Calculated properties

DFT (r2SCAN) run on Ca2Ag3Zn4Al (space group P-4m2, no. 115) finished: density ρ = 5.78 g/cm^3
r²SCAN+U run on ZrVO4 (space group I4_1md, no. 109) finished: density ρ = 5.03 g/cm^3
DFT (r2SCAN) run on Fe3Co2Ga3 (space group R3m, no. 160) finished: density ρ = 8.48 g/cm^3
r²SCAN+rVV10 run on PbO (lead(II) oxide) (space group Cmce, no. 64) finished: density ρ = 9.91 g/cm^3 [experimental value: PbO (phase not stated): density = 9.53 g/cm³]
r²SCAN+U run on BiFeTaO6 (space group P4_2nm, no. 102) finished: density ρ = 8.06 g/cm^3
DFT (r2SCAN) run on Bi3RuO7 (space group C222_1, no. 20) finished: density ρ = 8.90 g/cm^3
DFT (r2SCAN) run on Sr5Ca4Mg (space group P4/mmm) finished: density ρ = 2.19 g/cm^3
DFT (r2SCAN) run on Ni3Pt4Sn (space group I4/mmm) finished: density ρ = 15.8 g/cm^3